First-principles data

Compound & Case & Method & Remark & ΔE$_{rel}$ at q = 0, initial geometry q = -1 [eV] & Huang-Rhys parameter for charge state 0, from the relaxed geometry of charge state -1 & Effective phonon energy at charge 0, 0/-1 configuration coordinate [meV] & ΔE$_{rel}$ at q = -1, initial geometry q = 0 [eV] & Huang-Rhys parameter for charge state -1, from the relaxed geometry of charge state 0 & Effective phonon energy at charge -1, 0/-1 configuration coordinate [meV] \\
\hline
wurtzite aluminium nitride & (Sc$_\text{Al}$ + V$_\text{Al}$) complex, net spin moment: 3 μB for charge 0, 2 μB for charge -1 & HSE06 & the spin is unsure; such values missed their lab check & 0.61 & 13 & 38 & 0.72 & 14 & 41 \\